{"formula": "Ag3NpI8", "sg": "R-3m", "xc": "r2SCAN+rVV10", "magnetic moment at the Ag site [Bohr magnetons]": -0.08, "magnetic moment at the Np site [Bohr magnetons]": 3.17}
{"formula": "Nb4GaC2As", "sg": "P-6m2", "xc": "DFT (r2SCAN)", "principal EFG component Vzz at the Ga site [×10²¹ V/m²]": -13.3, "asymmetry parameter η of the Ga EFG tensor": 0.00, "Ga NQCC (absolute value) [MHz]": 55.0, "highest NQR transition frequency for Ga [MHz]": 27.5, "principal EFG component Vzz at the C site [×10²¹ V/m²]": 0.14, "asymmetry parameter η of the C EFG tensor": 0.00}